Calculated properties

Formula	Symmetry	System	Functional	Remark	Result
BeLa3AlS7	P63	P substituting for S (site 1 of 3), 1 in 28	PET-OMat-S (machine-learned potential)	-	substitution energy 2.9 eV
NiAl (nickel monoaluminide)	I41/amd, No. 141	Pt_Ni, site fraction 1/18	HSE	-	density of states within about 0.4 eV of the Fermi level 0.173 states/eV per atom
TaW	P-1	(100) surface, 10.5 Å film	r2SCAN+rVV10	-	surface energy 3.7 J/m2
Ca2Ag2Te2ICl	C2/m, No. 12	-	rev-vdW-DF2	-	theoretical band gap 1.7 eV
InTaO4 (indium tantalate)	C2/m, No. 12	(001) facet, 6.6 Å thick film	HSE	-	theoretical band gap 3.6 eV
MnSb4Se7	C2/m	I substituting for Se (next to 1 Mn and 3 Sb), 1 in 21	GGA-PBEsol	not the ground state	lattice constant a 13.21 Å; lattice constant b 4.030 Å; lattice constant c 12.05 Å; mean distance from the doped site to its 4 nearest neighbours 3.092 Å; change in volume per atom 1.951 %
Ti5Co2	C2/c	neutral Co-on-Ti antisite (13-fold site), 28-atom cell	GGA-PBEsol	doubtful: it relaxed to a cell whose proportions differ from the given one's by over 8%	density of states within about 0.4 eV of the Fermi level 1.054 states/eV per atom
BaPdAg2In4(10-10)	R-3m, No. 166	5.4 Å thick film	HSE	-	density of states within about 0.2 eV of the Fermi level 0.371 states/eV per atom